{"formula": "K3Na3H4F2", "sg": "Cm, monoclinic", "xc": "r²SCAN+D3(BJ)", "remark": "doubtful: it includes the strain energy of another functional's geometry", "ΔE_mix vs. P-3m1 K3H2F and P-3m1 Na3H2F [meV atom⁻¹]": 54.10}
{"formula": "KNa5H4F2", "sg": "Cm, monoclinic", "xc": "WC", "remark": "doubtful: it includes the strain energy of another functional's geometry", "ΔE_mix vs. P-3m1 K3H2F and P-3m1 Na3H2F [meV atom⁻¹]": 19.57}